Relaxed structures from a DFT study of interstitial Be at the P core of the 30° Shockley partial in InP (F-43m)

They can include metastable forms and reference structures, such as a clean host or a free molecule. Learned potentials proposed many of the starting structures, and made any amorphous part.

The defect in the dipole's cell (BeIn288P288), relaxed in r2SCAN:
577
Lattice="22.3452 -20.4671 0.9988 21.172 20.4671 -0.9253 0 0 16.707" pbc="T T T"
P 13.008 9.794 -0.407
In 27.554 7.222 -0.255
P 27.519 9.78 -0.255
In 15.437 10.634 -0.276
In 29.914 10.655 -0.339
P 17.897 6.388 -0.228
P 25.147 6.376 -0.196
In 20.317 7.228 -0.192
P 20.289 9.785 -0.206
In 22.703 10.633 -0.201
P 15.468 13.195 -0.249
P 22.708 13.191 -0.161
In 17.893 14.043 -0.171
In 25.116 14.046 -0.195
In 25.222 3.82 -0.136
P 17.966 16.6 -0.076
P 25.159 16.606 -0.11
In 20.389 17.468 -0.053
In 15.783 0.432 0.04
In 22.944 0.416 0.021
P 13.398 -0.438 0.116
In 27.999 -2.978 0.233
In 13.502 -3 0.284
P 30.532 -7.226 0.39
P 32.977 -3.74 0.367
In 11.161 -6.485 0.489
In 32.951 -6.319 0.482
P 11.143 -3.945 0.497
Be 9.983 -0.652 0.467
P 8.737 -7.267 0.625
In 6.385 -2.988 0.751
In 35.417 -2.926 0.849
P 6.528 -0.419 0.895
In 4.145 0.446 0.985
P 42.956 -0.441 1.105
In 40.564 0.426 1.17
P 4.416 2.995 1.246
P 35.619 -0.395 1.281
In 6.854 3.846 1.301
P 6.924 6.401 1.417
In 35.927 3.884 1.519
P 35.972 6.435 1.558
In 9.363 7.209 1.612
P 11.887 2.932 1.731
P 33.522 3.127 1.689
In 31.148 7.289 1.703
P 31.132 9.836 1.731
In 11.797 10.677 1.663
In 14.305 3.833 1.844
P 14.246 6.389 1.764
P 28.765 6.387 1.827
In 16.672 7.231 1.85
P 16.656 9.789 1.823
In 26.311 10.621 1.841
In 28.829 3.826 1.888
P 21.526 6.376 1.903
In 23.938 7.221 1.893
P 23.903 9.777 1.884
In 19.077 10.635 1.88
P 19.095 13.193 1.92
P 26.3 13.177 1.882
In 21.51 14.047 1.937
P 31.265 -0.454 1.977
P 19.185 2.976 1.951
P 26.43 2.97 1.956
In 21.599 3.821 1.966
P 21.573 16.605 2.03
In 23.984 17.474 2.001
P 24.179 -0.441 2.105
In 19.34 0.426 2.119
In 26.579 0.416 2.069
P 16.937 -0.426 2.165
P 19.531 -17.482 2.3
In 21.936 -16.618 2.253
P 22.008 -14.06 2.337
In 24.422 -13.207 2.343
In 21.997 -6.391 2.337
P 21.931 -3.836 2.259
In 17.091 -2.98 2.29
In 24.344 -2.991 2.268
In 12.277 0.448 2.251
In 33.508 0.661 2.332
In 17.202 -13.193 2.398
P 17.205 -10.638 2.425
P 24.447 -10.649 2.372
In 19.612 -9.793 2.375
In 26.867 -9.803 2.416
P 19.586 -7.237 2.355
P 26.859 -7.245 2.383
In 14.749 -6.396 2.44
P 14.69 -3.836 2.384
P 29.235 -3.838 2.354
In 31.654 -2.95 2.392
In 29.281 -6.394 2.458
P 9.966 -0.614 2.469
P 31.73 -10.683 2.559
In 12.373 -9.809 2.556
P 12.351 -7.255 2.592
P 34.165 -7.216 2.599
In 9.952 -3.157 2.632
In 7.527 -6.45 2.73
In 36.6 -6.397 2.827
P 7.538 -3.901 2.811
P 36.659 -3.838 2.92
In 39.106 -3.008 3.018
In 7.728 0.486 3.009
P 2.997 -0.432 3.086
P 39.369 -0.46 3.238
In 0.601 0.435 3.15
In 36.978 0.372 3.351
P 8.1 2.989 3.405
P 37.1 2.956 3.57
P 10.581 6.317 3.729
In 34.775 7.27 3.66
In 10.576 3.734 3.754
In 32.381 3.987 3.805
P 32.346 6.516 3.795
In 12.999 7.217 3.834
P 13.007 9.79 3.771
In 29.926 10.648 3.836
In 27.558 7.233 3.918
P 27.524 9.788 3.92
In 15.433 10.639 3.901
P 15.457 13.201 3.928
P 15.536 2.97 3.967
P 30.038 2.967 3.962
In 17.96 3.823 4.025
In 25.22 3.821 4.036
P 17.891 6.379 3.95
P 25.153 6.378 3.978
In 20.311 7.224 3.986
P 20.287 9.781 3.97
In 22.701 10.631 3.976
P 22.711 13.19 4.016
In 17.882 14.043 4.01
In 25.119 14.045 3.985
In 30.125 0.388 4.104
P 22.817 2.97 4.061
P 17.946 16.6 4.113
P 25.171 16.607 4.072
In 20.366 17.468 4.126
P 27.736 -0.451 4.194
P 20.582 -0.436 4.195
In 22.977 0.418 4.182
P 23.133 -17.474 4.338
In 25.552 -16.611 4.34
In 20.719 -2.987 4.339
In 15.732 0.428 4.258
In 18.318 -16.629 4.396
P 25.631 -14.054 4.433
In 20.798 -13.209 4.429
P 23.211 -7.242 4.433
In 18.379 -6.394 4.444
P 18.317 -3.84 4.368
P 25.567 -3.845 4.374
In 27.986 -2.993 4.417
P 13.324 -0.44 4.41
P 18.391 -14.066 4.472
In 28.053 -13.203 4.5
P 20.816 -10.649 4.46
P 28.092 -10.642 4.516
In 16.001 -9.799 4.521
In 23.229 -9.799 4.456
P 15.976 -7.246 4.508
In 25.63 -6.4 4.46
P 32.99 -3.728 4.541
In 13.501 -2.996 4.483
P 13.601 -10.653 4.612
In 30.52 -9.793 4.627
P 30.534 -7.221 4.566
In 11.14 -6.422 4.701
In 32.954 -6.311 4.657
P 8.738 -7.268 4.805
P 11.115 -3.855 4.763
In 6.408 -3.009 4.935
In 35.456 -2.969 5.019
P 6.62 -0.445 5.104
In 33.593 0.654 5.129
In 4.215 0.441 5.18
P 42.889 -0.439 5.283
In 40.496 0.428 5.367
P 4.425 2.994 5.426
P 35.837 -0.472 5.482
In 6.859 3.847 5.492
P 6.924 6.402 5.596
In 35.954 3.891 5.674
P 35.981 6.439 5.734
In 9.361 7.215 5.787
In 11.795 10.678 5.838
P 11.838 2.882 5.919
P 33.566 3.104 5.862
P 14.23 6.357 5.942
In 31.142 7.29 5.903
P 31.131 9.833 5.916
In 14.275 3.791 6.026
In 28.817 3.828 6.029
P 28.759 6.387 6
In 16.658 7.216 6.025
P 16.649 9.777 5.996
In 26.313 10.618 6.018
P 19.199 2.977 6.124
P 26.421 2.969 6.129
In 21.61 3.824 6.142
P 21.531 6.378 6.078
In 23.943 7.221 6.066
P 23.904 9.776 6.06
In 19.071 10.625 6.056
P 19.091 13.183 6.093
P 26.3 13.173 6.062
In 21.505 14.042 6.11
P 31.47 -0.381 6.18
P 21.562 16.6 6.199
In 23.968 17.474 6.17
P 17.015 -0.442 6.298
P 24.155 -0.445 6.294
In 19.398 0.429 6.273
In 26.544 0.415 6.268
In 21.921 -16.614 6.43
P 21.929 -3.838 6.44
In 24.341 -2.994 6.447
P 19.513 -17.48 6.477
P 22.001 -14.056 6.513
In 24.415 -13.198 6.519
P 24.447 -10.64 6.548
P 19.586 -7.238 6.535
In 21.997 -6.393 6.516
P 14.735 -3.87 6.538
P 29.26 -3.813 6.528
In 17.122 -2.995 6.457
In 12.107 0.395 6.549
In 17.209 -13.191 6.572
P 17.206 -10.637 6.604
In 19.614 -9.793 6.553
In 26.869 -9.793 6.596
P 26.867 -7.233 6.561
In 14.773 -6.424 6.607
In 29.291 -6.375 6.634
In 31.683 -2.905 6.568
P 31.729 -10.679 6.735
In 12.386 -9.856 6.711
P 12.386 -7.315 6.721
P 34.161 -7.215 6.775
In 7.53 -6.458 6.912
In 9.93 -3.115 6.93
In 36.595 -6.4 7.016
P 7.529 -3.91 7.011
P 36.645 -3.844 7.126
In 39.082 -2.992 7.205
P 2.959 -0.43 7.223
In 0.575 0.441 7.293
In 7.667 0.453 7.271
P 39.305 -0.44 7.454
In 36.915 0.455 7.602
P 8.085 2.972 7.589
P 9.927 -0.633 7.742
P 37.097 3.009 7.762
In 34.769 7.257 7.841
In 10.56 3.747 7.936
P 10.575 6.326 7.904
P 13.005 9.791 7.946
In 32.366 3.897 7.954
P 32.355 6.45 7.963
In 12.997 7.218 8.007
In 29.913 10.637 8.016
P 15.561 2.975 8.135
P 29.999 2.998 8.129
P 17.897 6.388 8.124
In 27.554 7.217 8.098
P 20.286 9.782 8.147
P 27.517 9.773 8.098
In 15.434 10.631 8.077
P 15.464 13.192 8.104
In 30.178 0.451 8.211
P 22.82 2.969 8.242
In 17.976 3.836 8.193
In 25.225 3.82 8.217
P 25.147 6.374 8.157
In 20.317 7.228 8.16
In 22.699 10.628 8.152
P 22.699 13.184 8.193
In 17.887 14.041 8.182
In 25.105 14.034 8.159
P 25.128 16.589 8.245
P 27.785 -0.435 8.343
P 17.954 16.597 8.277
In 20.372 17.468 8.301
P 20.569 -0.434 8.39
In 15.87 0.442 8.379
In 22.965 0.417 8.375
P 23.127 -17.471 8.509
In 25.546 -16.604 8.511
In 20.72 -2.986 8.522
P 13.534 -0.491 8.466
In 18.327 -16.616 8.582
P 25.626 -14.048 8.606
In 20.798 -13.202 8.609
P 20.818 -10.644 8.64
In 23.231 -9.794 8.635
P 23.216 -7.237 8.611
In 18.378 -6.397 8.626
In 25.634 -6.391 8.636
P 18.317 -3.841 8.556
P 25.577 -3.835 8.551
In 13.559 -3.045 8.639
In 27.998 -2.979 8.587
P 18.392 -14.056 8.653
In 28.053 -13.208 8.679
P 28.09 -10.645 8.695
In 15.995 -9.808 8.703
P 15.974 -7.253 8.696
P 30.53 -7.222 8.744
P 32.977 -3.738 8.721
P 13.591 -10.66 8.8
In 30.517 -9.794 8.803
In 11.182 -6.582 8.838
In 32.95 -6.317 8.835
P 11.239 -4.065 8.849
P 8.741 -7.287 8.98
In 6.345 -3.008 9.104
In 35.417 -2.925 9.202
P 6.38 -0.446 9.254
In 4.047 0.476 9.359
P 42.925 -0.441 9.457
In 40.54 0.429 9.522
P 35.622 -0.394 9.635
P 4.403 3.009 9.606
In 6.858 3.835 9.672
P 6.921 6.393 9.779
In 35.928 3.882 9.877
P 35.973 6.433 9.921
P 9.977 -0.642 9.991
P 33.522 3.126 10.045
In 9.358 7.214 9.965
In 11.796 10.678 10.015
P 11.899 2.925 10.059
P 14.248 6.385 10.113
In 31.148 7.28 10.057
P 31.134 9.825 10.087
In 14.312 3.829 10.191
In 28.829 3.823 10.242
P 28.764 6.383 10.182
In 16.673 7.231 10.202
In 23.942 7.224 10.246
P 16.655 9.788 10.176
P 23.907 9.78 10.236
In 19.075 10.633 10.234
In 26.315 10.625 10.193
P 26.309 13.182 10.231
P 31.265 -0.453 10.332
P 19.195 2.978 10.301
P 26.429 2.969 10.311
In 21.606 3.825 10.318
P 21.53 6.379 10.255
P 19.089 13.19 10.273
In 21.503 14.042 10.29
In 26.581 0.415 10.427
P 21.554 16.6 10.383
In 23.96 17.467 10.353
P 16.99 -0.433 10.508
P 24.181 -0.44 10.468
In 12.256 0.412 10.454
In 19.379 0.43 10.474
In 21.925 -16.612 10.608
P 21.934 -3.836 10.62
In 17.122 -2.987 10.643
In 24.347 -2.991 10.625
P 19.521 -17.48 10.654
P 22.001 -14.055 10.691
In 24.415 -13.201 10.698
P 24.443 -10.643 10.726
In 19.612 -9.794 10.732
P 19.588 -7.238 10.716
P 26.856 -7.241 10.738
In 21.999 -6.391 10.695
P 14.734 -3.866 10.741
P 29.234 -3.836 10.709
In 31.654 -2.949 10.746
In 33.51 0.66 10.688
In 17.202 -13.194 10.755
P 17.205 -10.64 10.786
In 26.864 -9.798 10.773
In 14.769 -6.421 10.792
In 29.279 -6.392 10.813
In 9.968 -3.115 10.82
P 31.727 -10.679 10.912
In 12.387 -9.853 10.912
P 12.383 -7.311 10.939
P 34.163 -7.215 10.951
In 7.537 -6.436 11.076
P 7.561 -3.883 11.141
In 36.598 -6.397 11.181
In 7.814 0.426 11.177
P 36.657 -3.838 11.274
In 39.103 -3.008 11.375
P 2.92 -0.439 11.438
In 0.545 0.443 11.509
P 39.366 -0.46 11.6
In 36.976 0.372 11.709
P 8.143 2.929 11.739
P 37.098 2.955 11.93
In 34.776 7.27 12.025
In 10.602 3.741 12.084
P 10.587 6.322 12.073
P 13.008 9.794 12.122
In 32.382 3.986 12.161
P 32.347 6.515 12.152
In 13.006 7.223 12.181
In 29.925 10.65 12.186
P 15.547 2.978 12.314
P 30.038 2.968 12.318
P 17.896 6.382 12.302
P 25.152 6.378 12.332
In 20.316 7.226 12.338
In 27.558 7.233 12.271
P 20.29 9.783 12.323
P 27.524 9.789 12.273
In 15.435 10.642 12.254
In 22.704 10.632 12.328
P 15.457 13.204 12.282
In 25.121 14.046 12.331
P 22.816 2.971 12.417
In 17.969 3.827 12.373
In 25.22 3.821 12.391
P 22.712 13.191 12.367
In 17.883 14.044 12.365
P 25.173 16.607 12.41
In 22.975 0.42 12.545
In 30.126 0.388 12.461
P 17.945 16.601 12.469
In 20.365 17.467 12.485
P 13.333 -0.455 12.611
P 27.736 -0.45 12.552
P 20.578 -0.434 12.568
In 15.735 0.433 12.551
P 23.122 -17.469 12.692
In 25.542 -16.602 12.697
P 18.318 -3.837 12.738
P 25.567 -3.843 12.732
In 20.721 -2.986 12.701
In 18.314 -16.628 12.754
P 18.389 -14.065 12.831
P 25.625 -14.046 12.788
In 20.795 -13.207 12.788
P 20.815 -10.647 12.819
In 23.228 -9.797 12.813
P 23.211 -7.24 12.791
In 18.379 -6.392 12.805
In 25.629 -6.397 12.817
In 13.505 -3.01 12.805
In 27.987 -2.992 12.773
In 28.051 -13.202 12.855
P 28.091 -10.641 12.87
In 16.001 -9.798 12.884
P 15.976 -7.244 12.879
P 30.534 -7.221 12.92
P 32.99 -3.728 12.895
P 13.601 -10.652 12.988
In 30.52 -9.794 12.982
In 11.141 -6.43 12.994
In 32.954 -6.311 13.011
P 11.112 -3.864 12.967
P 8.738 -7.265 13.151
In 6.405 -2.992 13.257
P 6.609 -0.427 13.311
In 35.456 -2.97 13.375
In 4.205 0.444 13.467
In 33.594 0.654 13.486
P 42.883 -0.441 13.659
In 40.492 0.428 13.733
P 35.838 -0.473 13.841
P 4.435 2.991 13.767
In 6.88 3.825 13.813
P 6.932 6.385 13.937
In 35.953 3.893 14.033
P 35.981 6.442 14.098
In 9.367 7.206 14.137
P 11.884 2.946 14.248
P 33.566 3.104 14.218
In 11.796 10.677 14.191
P 14.246 6.388 14.293
In 31.142 7.3 14.257
P 16.657 9.79 14.349
P 31.13 9.844 14.27
In 14.309 3.832 14.376
In 28.817 3.832 14.384
P 21.529 6.376 14.432
P 28.76 6.392 14.354
In 16.673 7.232 14.378
In 23.941 7.22 14.421
P 23.904 9.776 14.414
In 19.079 10.633 14.409
In 26.312 10.619 14.371
P 19.099 13.19 14.446
P 26.297 13.174 14.411
P 31.472 -0.381 14.535
P 19.191 2.977 14.48
P 26.42 2.971 14.484
In 21.604 3.821 14.497
In 21.514 14.047 14.462
In 23.99 17.478 14.517
In 19.352 0.426 14.631
In 26.542 0.417 14.624
P 21.579 16.605 14.551
P 16.95 -0.428 14.651
P 24.152 -0.444 14.654
In 12.205 0.452 14.704
P 19.511 -17.481 14.832
In 21.919 -16.614 14.788
P 21.927 -3.837 14.802
In 17.096 -2.981 14.811
In 24.34 -2.993 14.805
P 22.001 -14.056 14.869
In 17.208 -13.188 14.931
In 24.414 -13.198 14.877
P 24.448 -10.64 14.903
In 19.613 -9.791 14.912
In 26.869 -9.792 14.95
P 19.584 -7.235 14.897
P 26.868 -7.233 14.914
In 21.995 -6.391 14.874
P 14.699 -3.843 14.899
P 29.262 -3.814 14.883
In 31.683 -2.905 14.922
P 17.206 -10.634 14.967
In 14.754 -6.402 14.962
In 29.293 -6.376 14.989
P 31.731 -10.686 15.087
In 12.375 -9.812 15.071
P 12.354 -7.26 15.074
P 34.162 -7.216 15.128
In 9.924 -3.16 15.114
P 9.934 -0.606 15.174
In 7.523 -6.452 15.257
P 7.518 -3.903 15.338
In 36.596 -6.401 15.371
P 36.647 -3.844 15.481
In 7.645 0.485 15.476
In 39.085 -2.994 15.563
P 3.011 -0.427 15.562
In 0.614 0.436 15.649
P 39.308 -0.442 15.819
P 8.1 2.975 15.931
In 36.918 0.453 15.961
P 37.1 3.007 16.117
In 34.763 7.279 16.196
In 10.581 3.735 16.281
In 32.366 3.904 16.308
P 10.581 6.318 16.257
P 32.355 6.458 16.316
In 13.001 7.222 16.362
P 15.55 2.977 16.494
P 30 3.001 16.482
In 30.179 0.454 16.563
P 22.815 2.969 16.596
In 17.966 3.833 16.551
P 20.541 -0.432 16.743
P 27.786 -0.434 16.695
P 23.138 -17.474 16.859
In 18.329 -16.618 16.938
In 25.559 -16.613 16.859
P 18.294 -3.831 16.91
P 25.579 -3.836 16.904
In 20.702 -2.984 16.876
P 18.395 -14.058 17.008
P 25.633 -14.056 16.957
In 20.801 -13.204 16.966
In 28.059 -13.214 17.02
P 20.821 -10.645 16.994
P 28.093 -10.65 17.043
In 23.233 -9.795 16.99
P 23.218 -7.238 16.965
In 18.364 -6.388 16.98
In 25.636 -6.392 16.99
In 15.988 -9.792 17.058
P 15.956 -7.234 17.051
P 13.58 -10.632 17.155
In 30.52 -9.799 17.156
